Simulation summary

compound, space group, theory, remark, result
trigonal Sc₃InN₂As₂, P3m1, PET-MAD-S 1.6 (machine-learned potential), -, shear modulus (VRH average) 12.22 GPa; VRH-averaged elastic modulus E 34.94 GPa; elastic stiffness c11 101.4 GPa; elastic stiffness c12 64.86 GPa; elastic stiffness c13 68.33 GPa; elastic stiffness c33 163.7 GPa
monoclinic Ga₂In₂STeSe₂, Pm, rVV10, -, shear modulus (VRH average) 14.38 GPa; VRH-averaged elastic modulus E 36.32 GPa; max. Γ phonon freq. (computed cell) 273.0 cm^-1; mixing enthalpy with respect to Pm In₂Ga₂SSe₃ and Pm In₂Ga₂STe₃ 7.410 meV/atom; VRH Poisson's ratio 0.263
CdCo3O4, P-4m2, HSE, not the ground state, shear modulus (VRH average) 31.24 GPa; VRH-averaged elastic modulus E 86.97 GPa; elastic stiffness c11 200.3 GPa; elastic stiffness c12 83.41 GPa; elastic stiffness c13 124.8 GPa; elastic stiffness c33 145.0 GPa
monoclinic Al₄ScY₃Ge₄, Cm, PET-MAD-S 1.6 (machine-learned potential), -, shear modulus (VRH average) 54.53 GPa; VRH-averaged elastic modulus E 134.4 GPa; max. Γ phonon freq. (computed cell) 319.8 cm^-1; mixing enthalpy with respect to Cmcm ScAlGe and Cmcm YAlGe 10.25 meV/atom; VRH Poisson's ratio 0.232; longitudinal sound speed in the polycrystalline material 5.603 km/s
monoclinic Al₄GaInN₄P₂, Cm, SevenNet-l3i5 (machine-learned potential), -, shear modulus (VRH average) 39.16 GPa; VRH-averaged elastic modulus E 103.7 GPa; max. Γ phonon freq. (computed cell) 585.4 cm^-1; mixing enthalpy with respect to P3m1 InAl₂N₂P and P3m1 GaAl₂N₂P 0.687 meV/atom; VRH Poisson's ratio 0.324; empirically predicted hardness HV 5.913 GPa
orthorhombic IrCoRuW, Pmmm, PET-OMat-S (machine-learned potential), -, shear modulus (VRH average) 169.1 GPa; VRH-averaged elastic modulus E 425.5 GPa; VRH Poisson's ratio 0.258; longitudinal sound speed in the polycrystalline material 5.638 km/s; transverse acoustic velocity vT in polycrystalline form 3.220 km/s; Debye characteristic temperature from elastic data 445.8 K
trigonal TiWSi₃C₅, P3m1, SevenNet-l3i5 (machine-learned potential), -, shear modulus (VRH average) 64.08 GPa; VRH-averaged elastic modulus E 173.3 GPa; elastic stiffness c11 311.6 GPa; elastic stiffness c12 138.2 GPa; elastic stiffness c13 121.6 GPa; elastic stiffness c33 381.1 GPa
tetragonal GaIn₂Zr₃, P4/mmm, PET-OMat-S (machine-learned potential), -, shear modulus (VRH average) 44.68 GPa; VRH-averaged elastic modulus E 115.7 GPa; elastic stiffness c11 150.7 GPa; elastic stiffness c12 56.45 GPa; elastic stiffness c13 71.71 GPa; elastic stiffness c33 145.8 GPa
tetragonal SnHg₂SiP₄, I4̄, PET-OMat-S (machine-learned potential), -, shear modulus (VRH average) 31.36 GPa; VRH-averaged elastic modulus E 80.53 GPa; elastic stiffness c11 91.15 GPa; elastic stiffness c12 45.58 GPa; elastic stiffness c13 49.91 GPa; elastic stiffness c33 85.59 GPa
trigonal SnCs₂H₆, P3̄m1, GGA-PBEsol, -, shear modulus (VRH average) 11.08 GPa; VRH-averaged elastic modulus E 27.31 GPa; elastic stiffness c11 38.91 GPa; elastic stiffness c12 12.13 GPa; elastic stiffness c13 9.23 GPa
Na3LiSn2O6, P1, GGA-PBEsol, -, shear modulus (VRH average) 26.41 GPa; VRH-averaged elastic modulus E 69.19 GPa; max. Γ phonon freq. (computed cell) 670.1 cm^-1; VRH Poisson's ratio 0.310; longitudinal sound speed in the polycrystalline material 4.876 km/s; transverse acoustic velocity vT in polycrystalline form 2.560 km/s
trigonal Al₂Pt₂Rh, P3̄m1, SevenNet-l3i5 (machine-learned potential), -, shear modulus (VRH average) 44.66 GPa; VRH-averaged elastic modulus E 124.2 GPa; elastic stiffness c11 265.5 GPa; elastic stiffness c12 168.7 GPa; elastic stiffness c13 136.4 GPa; elastic stiffness c33 286.0 GPa
rhombohedral HgMg₄S₂Se₃, R3m, PET-OMAD-S (machine-learned potential), -, shear modulus (VRH average) 13.87 GPa; VRH-averaged elastic modulus E 38.09 GPa; elastic stiffness c11 73.55 GPa; elastic stiffness c12 41.42 GPa; elastic stiffness c13 36.50 GPa; elastic stiffness c33 75.34 GPa
tetragonal PbNaSb, P4/nmm, PET-OMat-S (machine-learned potential), -, shear modulus (VRH average) 2.66 GPa; VRH-averaged elastic modulus E 7.66 GPa; elastic stiffness c11 23.55 GPa; elastic stiffness c12 17.57 GPa; elastic stiffness c13 20.50 GPa; elastic stiffness c33 34.41 GPa
rhombohedral Tl₂BaAs₂, R3̄m, MACE-MPA-0 (machine-learned potential), -, shear modulus (VRH average) 13.41 GPa; VRH-averaged elastic modulus E 34.75 GPa; elastic stiffness c11 49.47 GPa; elastic stiffness c12 12.60 GPa; elastic stiffness c13 20.74 GPa; elastic stiffness c33 48.68 GPa
TaAs, I41md, PET-OMAD-S (machine-learned potential), -, shear modulus (VRH average) 91.51 GPa; VRH-averaged elastic modulus E 234.6 GPa; elastic stiffness c11 288.5 GPa; elastic stiffness c12 156.4 GPa; elastic stiffness c13 126.9 GPa; elastic stiffness c33 231.9 GPa
hexagonal Co₅Mn, P6̄2m, MEAM (force field), -, shear modulus (VRH average) 74.67 GPa; VRH-averaged elastic modulus E 198.2 GPa; elastic stiffness c11 298.1 GPa; elastic stiffness c12 143.9 GPa; elastic stiffness c13 130.3 GPa; elastic stiffness c33 312.8 GPa
CaNi2AgZn2, P-3m1, SevenNet-l3i5 (machine-learned potential), -, shear modulus (VRH average) 31.84 GPa; VRH-averaged elastic modulus E 82.99 GPa; elastic stiffness c11 151.5 GPa; elastic stiffness c12 73.99 GPa; elastic stiffness c13 42.44 GPa; elastic stiffness c33 72.57 GPa
tetragonal Be₂BaAs₂, I4/mmm, MACE-MPA-0 (machine-learned potential), -, shear modulus (VRH average) 32.69 GPa; VRH-averaged elastic modulus E 84.96 GPa; elastic stiffness c11 135.0 GPa; elastic stiffness c12 25.30 GPa; elastic stiffness c13 52.90 GPa; elastic stiffness c33 103.8 GPa
monoclinic GeSn₃O₈, C2/m, GGA-PBEsol, -, shear modulus (VRH average) 95.48 GPa; VRH-averaged elastic modulus E 246.4 GPa; VRH Poisson's ratio 0.290; longitudinal sound speed in the polycrystalline material 6.940 km/s; transverse acoustic velocity vT in polycrystalline form 3.771 km/s
cubic BiSnCu, F4̄3m, r²SCAN, -, shear modulus (VRH average) 13.34 GPa; VRH-averaged elastic modulus E 37.55 GPa; elastic stiffness c11 116.1 GPa; elastic stiffness c12 42.91 GPa; elastic stiffness c44 5.71 GPa; VRH Poisson's ratio 0.407
tetragonal WTiNa₂N₄, I4̄, GGA-PBEsol, -, shear modulus (VRH average) 35.73 GPa; VRH-averaged elastic modulus E 91.77 GPa; elastic stiffness c11 125.1 GPa; elastic stiffness c12 35.33 GPa; elastic stiffness c13 56.43 GPa; elastic stiffness c33 92.32 GPa
rhombohedral Be₃Cd₂STe₄, R3m, PET-MAD-S 1.6+D3(BJ) (machine-learned potential), -, shear modulus (VRH average) 25.68 GPa; VRH-averaged elastic modulus E 66.28 GPa; elastic stiffness c11 87.63 GPa; elastic stiffness c12 31.05 GPa; elastic stiffness c13 31.28 GPa; elastic stiffness c33 115.2 GPa
tetragonal AlIn₄N₅, I4̄m2, PET-OMAD-S (machine-learned potential), -, shear modulus (VRH average) 58.08 GPa; VRH-averaged elastic modulus E 153.4 GPa; elastic stiffness c11 239.7 GPa; elastic stiffness c12 67.61 GPa; elastic stiffness c13 120.3 GPa; elastic stiffness c33 187.0 GPa